Computed values

HfPo (P63/mmc) by DFT (r2SCAN) (remark: without LO-TO splitting) => highest optical phonon frequency at Γ 136 cm^-1
tetragonal TiPt2Al (#123), -3% equibiaxial strain in (001) by vdW-DF3-opt2 (remark: without LO-TO splitting) => highest optical phonon frequency at Γ 352 cm^-1
delta-VPO5 by DFT-PBEsol (remark: without LO-TO splitting) => highest optical phonon frequency at Γ 1180 cm^-1
In6PAs5 (R3) by GFN1-xTB (tight binding) (remark: without LO-TO splitting) => highest optical phonon frequency at Γ 326 cm^-1
tetragonal Ag6CdAl (#123) by DFT-PBEsol (remark: without LO-TO splitting) => highest optical phonon frequency at Γ 210 cm^-1
LaBiTe (P4/nmm) by PET-OMat-S (machine-learned potential) (remark: without LO-TO splitting) => highest optical phonon frequency at Γ 118 cm^-1
orthorhombic Hf2ZrGeS8 (#65) by SevenNet-l3i5 (machine-learned potential) (remark: without LO-TO splitting) => highest optical phonon frequency at Γ 383 cm^-1
tetragonal Pd8Al (#139) by PET-OMat-S (machine-learned potential) (remark: without LO-TO splitting) => highest optical phonon frequency at Γ 217 cm^-1
trigonal ZrTi4Te10 (#164) by rVV10 (remark: without LO-TO splitting) => highest optical phonon frequency at Γ 256 cm^-1
Ti5Ta4Cu (P4/mmm) by MACE-MPA-0 (machine-learned potential) (remark: without LO-TO splitting) => highest optical phonon frequency at Γ 208 cm^-1
Ti4Co3 (R-3) by DFT-PBEsol (remark: without LO-TO splitting) => highest optical phonon frequency at Γ 306 cm^-1
orthorhombic MoPtGa (#65) by SevenNet-l3i5 (machine-learned potential) (remark: without LO-TO splitting) => highest optical phonon frequency at Γ 203 cm^-1
U2N2Te (P-3m1) by DFT-PBEsol (remark: without LO-TO splitting) => highest optical phonon frequency at Γ 430 cm^-1
Mo2Zn2C (P63/mmc) by PET-OMAD-S (machine-learned potential) (remark: without LO-TO splitting) => highest optical phonon frequency at Γ 679 cm^-1
KHCl2 (P21/m) by BEEF-vdW (remark: without LO-TO splitting) => highest optical phonon frequency at Γ 2461 cm^-1
cubic ScPtCuAl (#216) by PET-OMat-S (machine-learned potential) (remark: without LO-TO splitting) => highest optical phonon frequency at Γ 272 cm^-1
tetragonal Mn4Pd4Ni (#139) by MACE-MPA-0 (machine-learned potential) (remark: without LO-TO splitting) => highest optical phonon frequency at Γ 210 cm^-1
GaBiS2 (R-3m) by DFT (LDA) (remark: without LO-TO splitting) => highest optical phonon frequency at Γ 216 cm^-1
orthorhombic Ba5N4 (#64) by SevenNet-0+D3(BJ) (machine-learned potential) (remark: doubtful: it relaxed to a cell whose proportions differ from the given one's by over 8%; without LO-TO splitting) => highest optical phonon frequency at Γ 1105 cm^-1
tetragonal CoAu2Pd (#123) by MACE-MPA-0 (machine-learned potential) (remark: without LO-TO splitting) => highest optical phonon frequency at Γ 178 cm^-1
hexagonal TiW2AlC2 (#194) by SevenNet-l3i5 (machine-learned potential) (remark: without LO-TO splitting) => highest optical phonon frequency at Γ 575 cm^-1
Na2Hg2CaBi2 (R-3m) by PET-MAD-S 1.6 (machine-learned potential) (remark: without LO-TO splitting) => highest optical phonon frequency at Γ 155 cm^-1
LaMoN2 (R-3m) by MACE-MPA-0 (machine-learned potential) (remark: without LO-TO splitting) => highest optical phonon frequency at Γ 492 cm^-1
rhombohedral CoZrO3 (#148) by rigid-ion Morse (force field) (remark: without LO-TO splitting) => highest optical phonon frequency at Γ 774 cm^-1